## In3Te (R-3m)
r²SCAN+rVV10 results
modulus of rigidity: 19 GPa
Young's modulus E: 49 GPa

## Ni₃ZnGe₂ (No. 191)
PBEsol results
modulus of rigidity: 72 GPa
Young's modulus E: 186 GPa

## CaPb₃S₄ (No. 221)
r2SCAN results
modulus of rigidity: 33 GPa
Young's modulus E: 84 GPa

## NaBaBr₃ (No. 62)
r2SCAN results
modulus of rigidity: 12 GPa
Young's modulus E: 32 GPa

## MgMnPd (P4/mmm)
r2SCAN results
modulus of rigidity: 36 GPa
Young's modulus E: 94 GPa

## Ta₄ReSi₃ (No. 140)
r2SCAN results
modulus of rigidity: 126 GPa
Young's modulus E: 322 GPa

## Rh₂MnGa (No. 225)
r2SCAN results
modulus of rigidity: 95 GPa
Young's modulus E: 246 GPa

## SnBi₃Sb₆ (No. 160)
r²SCAN+rVV10 results
modulus of rigidity: 17 GPa
Young's modulus E: 43 GPa

## LaSbTe (No. 62)
r²SCAN+rVV10 results
modulus of rigidity: 36 GPa
Young's modulus E: 89 GPa

## SnRe₂O₆ (No. 162)
r2SCAN results
modulus of rigidity: 129 GPa
Young's modulus E: 330 GPa

## TlPO₃ (No. 114)
r2SCAN results
modulus of rigidity: 7 GPa
Young's modulus E: 20 GPa

## CsRbK2Pd2P4 (Amm2)
r²SCAN+rVV10 results
modulus of rigidity: 16 GPa
Young's modulus E: 40 GPa

## beta-TiCl₃
r²SCAN+U+rVV10 results
modulus of rigidity: 9 GPa
Young's modulus E: 23 GPa

## γ-BiB3O6 (P21/c)
r2SCAN results
modulus of rigidity: 112 GPa
Young's modulus E: 263 GPa

## CaMg₈Ag₄ (No. 139)
r2SCAN results
modulus of rigidity: 25 GPa
Young's modulus E: 65 GPa

## BaLa₄Ti₄O₁₅ (No. 158)
r2SCAN results
modulus of rigidity: 75 GPa
Young's modulus E: 193 GPa

## B2 LaMg
PBEsol results
modulus of rigidity: 22 GPa
Young's modulus E: 55 GPa

## Tl₂Ag₂HgZn₃As₄Se₁₂ (No. 5)
r2SCAN results
modulus of rigidity: 14 GPa
Young's modulus E: 37 GPa

## Na3BiSb2Se6 (P-1)
r2SCAN results
modulus of rigidity: 20 GPa
Young's modulus E: 45 GPa

## Pt₂MoO₄ (No. 166)
r2SCAN results
modulus of rigidity: 44 GPa
Young's modulus E: 116 GPa

## CoBe8Ga (R-3m)
r2SCAN results
modulus of rigidity: 77 GPa
Young's modulus E: 192 GPa

## LuWB₄ (No. 55)
r2SCAN results
modulus of rigidity: 204 GPa
Young's modulus E: 475 GPa

## GdRuZnB6 (Pbam)
r2SCAN results
modulus of rigidity: 148 GPa
Young's modulus E: 359 GPa

## NiSnSe (No. 198)
r²SCAN+rVV10 results
modulus of rigidity: 56 GPa
Young's modulus E: 143 GPa

## K₂BaYSe₃I (No. 11)
r2SCAN results
modulus of rigidity: 16 GPa
Young's modulus E: 40 GPa

## CdSn₁₂Te₁₀S₃ (No. 146)
r2SCAN results
modulus of rigidity: 15 GPa
Young's modulus E: 37 GPa

## Pd3SnO8 (P2/m)
r2SCAN results
modulus of rigidity: 59 GPa
Young's modulus E: 152 GPa

## TaW₃N (No. 129)
r2SCAN results
modulus of rigidity: 178 GPa
Young's modulus E: 452 GPa

## CoPN₂ (No. 43)
r2SCAN results
modulus of rigidity: 100 GPa
Young's modulus E: 262 GPa

## La2CoMnO6 (P21/c)
r²SCAN+U results
modulus of rigidity: 77 GPa
Young's modulus E: 200 GPa

## Sr₄Bi₃I (No. 229)
r²SCAN+rVV10 results
modulus of rigidity: 8.4 GPa
Young's modulus E: 23.4 GPa

## CsHg₂Cl₅ (No. 11)
r²SCAN+rVV10 results
modulus of rigidity: 7 GPa
Young's modulus E: 19 GPa